Simulation summary

| crystal | symmetry | case | functional | remark | result |
|---|---|---|---|---|---|
| TiPdPb | F-43m | neutral Pb-on-Pd antisite, 24-atom cell | LAK | doubtful: the moment doesn't fit the electron count, so bands are partly filled on this k-mesh | total spin magnetic moment of the cell 0.690 μ_B; maximum local spin moment 0.147 μ_B |
| scheelite-type barium tungsten oxide | - | hafnium substitutional on tungsten, 1 out of 4 | PBEsol+SOC | - | total spin magnetic moment of the cell 1.997 μ_B; maximum local spin moment 0.488 μ_B; maximum absolute m_orb over all atomic sites 0.010 μ_B |
| Cu3Au-type CrPt3 | - | niobium substitutional on chromium, 1 out of 8 | DFT (r2SCAN) | doubtful | total spin magnetic moment of the cell 21.66 μ_B |
| Co2Pt2Ni3 | R3m | Cu substituting for Ni (site 2 of 3), 8.33% Cu | DFT-PBEsol | doubtful: differences from other cells or methods may come from unequal k-meshes, smearings or other settings | total spin magnetic moment of the cell 22.8 μ_B |
| Cd4Zn2S5Se | P3m1 | gold substitutional on cadmium (site 1 of 4), 1 out of 12 | DFT (LDA) | doubtful: the moment doesn't fit the electron count, so bands are partly filled on this k-mesh | total spin magnetic moment of the cell 0.556 μ_B; maximum local spin moment 0.110 μ_B |
| MoCuAl2 | P4/mmm | neutral vacancy on the molybdenum sublattice, 32-site supercell | DFT-PBEsol | doubtful | total spin magnetic moment of the cell 1.898 μ_B |
| IrRh2Ni5 | I4/mmm | indium substitutional on iridium, 1 out of 4 | DFT-PBEsol | doubtful | total spin magnetic moment of the cell 12.78 μ_B |
| CoCNO2H5Cl2 | C2/c | neutral vacancy on the cobalt sublattice, 48-site supercell | PBEsol+SOC | - | total spin magnetic moment of the cell 10.94 μ_B; maximum local spin moment 2.719 μ_B; maximum absolute m_orb over all atomic sites 0.423 μ_B |
| ordered Ga0.75Al0.25P | P3m1 | nickel substitutional on aluminum (site 1 of 2), 1 out of 6 | DFT-PBEsol | doubtful: the moment doesn't fit the electron count, so bands are partly filled on this k-mesh | total spin magnetic moment of the cell 0.750 μ_B; maximum local spin moment 0.328 μ_B |
| stannic sulfide | R-3m | silver substitutional on tin (site 1 of 2), 1 out of 12 | LDA+U | doubtful | total spin magnetic moment of the cell 0.016 μ_B; maximum local spin moment 0.002 μ_B |
| SrVZnF6 | P312 | neutral V interstitial, 27-atom cell | DFT (r2SCAN) | - | total spin magnetic moment of the cell 12 μ_B; maximum local spin moment 2.409 μ_B |
| orthorhombic perovskite strontium zirconium oxide | Pnma | carbon substitutional on oxygen (site 1 of 2), 1 out of 24 | DFT (r2SCAN) | - | total spin magnetic moment of the cell 2 μ_B |
| Gd5V2O12 | C2 | neutral vacancy on the oxygen sublattice (site 6 of 6), 38-site supercell | DFT-PBEsol | - | total spin magnetic moment of the cell 74 μ_B; maximum local spin moment 6.862 μ_B |
| calcium monoaluminate | P2_1/m | scandium substitutional on calcium, 1 out of 4 | DFT (LDA) | - | total spin magnetic moment of the cell 1 μ_B; maximum local spin moment 0.790 μ_B |
| titanite-type CaAlSiO4F | - | bismuth substitutional on silicon, 1 out of 4 | DFT (LDA) | - | total spin magnetic moment of the cell 1 μ_B; maximum local spin moment 0.235 μ_B |
| RbP2H3O6 | P-1 | Si substituting for P (site 2 of 2), 1 in 4 | PBEsol+D3(BJ) | - | total spin magnetic moment of the cell 1 μ_B; maximum local spin moment 0.100 μ_B |
| CaAl2B2O7 | R32 | tin substitutional on aluminum, 1 out of 8 | r2SCAN+D3(BJ)-ATM | - | total spin magnetic moment of the cell 1 μ_B; maximum local spin moment 0.223 μ_B |
| w-boron nitride | P6_3mc | chlorine substitutional on nitrogen, dopant: Cl, 4.17% | DFT-PBEsol | doubtful: the cell's symmetry or starting geometry may have kept it from a lower structure | total spin magnetic moment of the cell 0.377 μ_B; maximum local spin moment 0.032 μ_B |
| SrCa5S6 | C2/m | antimony substitutional on sulfur (site 1 of 2), 1 out of 18 | DFT (r2SCAN) | - | total spin magnetic moment of the cell 1 μ_B; maximum local spin moment 0.465 μ_B |
| Al2B2P3Sb | R3m | neutral vacancy on the phosphorus sublattice (site 3 of 3), 32-site supercell | TM | - | total spin magnetic moment of the cell 1 μ_B; maximum local spin moment 0.291 μ_B |
| RbKNaSb | F-43m | neutral vacancy on the sodium sublattice, 32-site supercell | PBEsol+D4 | doubtful: the moment doesn't fit the electron count, so bands are partly filled on this k-mesh | total spin magnetic moment of the cell 0.779 μ_B; maximum local spin moment 0.091 μ_B |
| ilmenite-type ZnTiO3 | R-3 | Hf substituting for Zn, 12.5% Hf | DFT-PBEsol | - | total spin magnetic moment of the cell 2 μ_B; maximum local spin moment 0.226 μ_B |
| chalcopyrite CdSiAs2 | I-42d | Rh substituting for Si, 1 in 8 | AM05 | doubtful | total spin magnetic moment of the cell 0.394 μ_B; maximum local spin moment 0.121 μ_B |
| orthorhombic perovskite barium titanium oxide | - | indium substitutional on titanium, 1 out of 8 | LAK | doubtful | total spin magnetic moment of the cell 0.374 μ_B; maximum local spin moment 0.024 μ_B |